{"formula": "gas-phase protolysis TaH3Cp2 + CH3SH → TaH3(CH3S)Cp + CpH", "xc": "PW6B95-D3(BJ)//ωB97X-D3(BJ)", "remark": "the same calculation in ωB97M-V missed its lab check on activation energies; part of the path wasn't followed, so the barrier may be higher", "enthalpy of the singlet transition state relative to the separated reactants at 298 K [kJ/mol]": 167.0}
{"formula": "sinoite (Si2N2O)", "case": "P–F defect pair (P_Si–F_O), ground-state structure at each charge state q", "xc": "hybrid DFT (HSE06)", "remark": "the supercell may bias an open shell's anisotropy; not checked against measurements", "hydrostatic strain-induced shift in formation energy for charge state q = +1 at ΔV/V = -1.5%, with E_F at the valence band maximum [meV]": 36, "hydrostatic strain-induced shift in formation energy for charge state q = +1 at ΔV/V = +1.5%, with E_F at the valence band maximum [meV]": -48, "strain-induced shift in formation energy under -2% in-plane biaxial strain on (001), q = +1, E_F = E_VBM [meV]": 95, "strain-induced shift in formation energy under +2% in-plane biaxial strain on (001), q = +1, E_F = E_VBM [meV]": -239, "strain-induced shift in formation energy for charge state q = +1 with E_F at the valence band maximum, uniaxial stress along [100], ε = -1% [meV]": 11, "strain-induced shift in formation energy for charge state q = +1 with E_F at the valence band maximum, uniaxial stress along [100], ε = +1% [meV]": -22}
{"formula": "AlN", "case": "Si–Hf defect pair (Si_Al–Hf_Al), charge -1, spin 1/2, about Cs symmetry, nucleus: N with 3 Al at 1.86 to 1.89 Å and 1 Hf at 2.11 Å, 2.11 Å from the atom with the most spin, mean of 2 alike", "xc": "DD-PBE0 on HSE06 geometries", "isotropic hyperfine parameter A_iso of ¹⁴N [MHz]": 1.75, "¹⁴N anisotropic hyperfine constant b (A∥ = a + 2b) [MHz]": 1.43, "¹⁴N nuclear quadrupole coupling constant [MHz]": -0.91, "N↑ − N↓ in the atom's Voronoi cell [electrons]": 0.042}
{"formula": "reaction MoCp2Cl2* → MoCpCl2* + (Cp)* on Mo(110) precovered with 9.1 NH per nm²", "case": "A = 1.75 nm²", "xc": "harmonic transition-state theory on rev-vdW-DF2", "remark": "this method missed its lab check on clean surfaces' barriers; the layer has a lower arrangement that the search missed; the layer rearranges into a higher form than its reference, and a lower one may exist; any barrier to entering the layer is left out; only an estimate, as no saddle converged; may be too fast, as any rise to the separated fragments isn't counted", "common logarithm of the reaction probability per surface collision from the gas phase at 300 °C, layer blocking not included": 0.0}